DFT results

1. Si(111) surface with each outermost Si atom capped by one F atom, surface Si atom (bonded to F and 3 Si; 1.6 Å below the surface's top heavy atom; one of 9 alike): HSE06 ΔSCF on r²SCAN+rVV10 geometries (remark: an idealized termination) Si 2p3/2 core-electron binding energy (CEBE) relative to vacuum after calibration to a single measured line 107.12 eV, XPS chemical shift of Si 2p3/2 from the substrate component 0.94 eV
2. β-Si3N4 (0001) surface without adsorbates, surface Si atom (bonded to 3 N, and to C of the adsorbate; 0.2 Å below the adsorbate-free surface's top heavy atom) beside intact adsorbed InMe3, at a coverage of 0.67/nm²: HSE06 ΔSCF on r²SCAN+rVV10 geometries (remark: its lab check passed, but had no case like this; the surface is metastable, as it has a lower form; partly dissociated, with a bond stretched by over 18%; at best metastable, as a reacted form is lower) Si 2p3/2 core-electron binding energy (CEBE) from the adsorbate-free substrate's vacuum level on a scale anchored to one measured line 106.07 eV, XPS chemical shift of Si 2p3/2 from the substrate component -0.74 eV
3. α-cristobalite SiO2(101) with 4.9 Q³ silanols/nm²: r²SCAN ΔSCF on r²SCAN+rVV10 geometries (remark: its lab check passed, but had no case like this) Si 2p3/2 core-level binding energy of an interior atom about 4 Å below the surface (relative to vacuum, calibrated against one experimental peak) 108.64 eV, O 1s core-level binding energy of an interior atom about 4 Å below the surface (relative to vacuum, calibrated against one experimental peak) 537.97 eV
4. NiSi(010) (clean surface, Pnma indexing, b = shortest axis), surface Si atom (bonded to 4 Ni, and to O of the adsorbate; 0.1 Å above the adsorbate-free surface's top heavy atom) beside intact adsorbed W(CO)6, at a coverage of 0.89/nm²: PBEsol ΔSCF on r²SCAN+rVV10 geometries (remark: its lab check passed, but had no case like this; the thin slab distorts; the surface is metastable, as it has a lower form; a bond of the surface opens) Si 2p3/2 XPS peak position on a Fermi-referenced binding-energy scale calibrated with one measured line 99.89 eV, XPS chemical shift of Si 2p3/2 from the substrate component 0.13 eV
5. (111)-oriented CoSi2 with a bare surface ending in the atomic planes Si, Co, Si, Si atom (in SiH3; bonded to 3 H, and to Co of the surface) of reacted SiH4 (split into SiH3 (on Co) and H (on Co and Si)), at a coverage of 0.91/nm²: r²SCAN ΔSCF on r²SCAN+rVV10 geometries (remark: its lab check passed, but had no case like this; other products may be lower) Si 2p3/2 XPS peak position on a Fermi-referenced binding-energy scale calibrated with one measured line 99.12 eV, XPS chemical shift of Si 2p3/2 from the substrate component -0.27 eV, initial-state contribution to the Si 2p3/2 core-level shift relative to the substrate peak -1.04 eV, Si 2p3/2 final-state shift vs. the substrate line 0.77 eV